Computed values

| Crystal | Symmetry | Theory | Average Ta-site bond length (4 nearest neighbors) [Å] |
|---|---|---|---|
| monoclinic Pb3Ta2O8 | C2, #5 | PBEsol | 1.892 |